Calculated properties

* clean Rh(111), surface Rh atom (bonded to H and 9 Rh, and to Si of the adsorbate; 0.1 Å above the adsorbate-free surface's top heavy atom; one of 6 alike) beside reacted trisilylamine (split into H3NSi3 (on Rh) and 6 × H (on Rh)), coverage 1.01 per nm²: r²SCAN ΔSCF on r²SCAN+rVV10 geometries (remark: its lab check passed, but had no case like this; other products may be lower) core-level Rh 3d5/2 binding energy (from the Fermi level, calibrated to one measured line) 307.12 eV, core-level Rh 3d5/2 binding-energy shift (relative to the substrate's own line) -0.10 eV, initial-state part of the Rh 3d5/2 shift (relative to the substrate's own line) -0.40 eV, final-state (screening) part of the Rh 3d5/2 shift (relative to the substrate's own line) 0.30 eV